{"compound": "MnAuCoGe", "space_group": "F-43m", "system": "in the unit cell of MnRhCoGe", "method": "DFT-r2SCAN", "net magnetization [μB per atom]": 1.42}